DFT results

TiMnPdCd (space group Pmmm), +1.5% biaxial strain in the (010) plane by PBEsol (remark: doubtful) => density of electronic states g(E) within roughly 0.2 eV on either side of the Fermi level 0.824 states/eV per atom, ⟨vF⟩ 2.769 10⁵ m/s, spin polarization near the Fermi level -49.81 %, maximum atom-resolved spin moment 2.540 Bohr magnetons, E(ε) − E(0) 2.611 meV atom⁻¹, avg. in-plane stress (+ = tension) 1.926 GPa
HoSH (space group P-6m2), on the lattice of HoSeH by LDA => density of electronic states g(E) within roughly 0.2 eV on either side of the Fermi level 4.556 states/eV per atom, ⟨vF⟩ 0.233 10⁵ m/s, spin polarization near the Fermi level -98.79 %, maximum atom-resolved spin moment 3.803 Bohr magnetons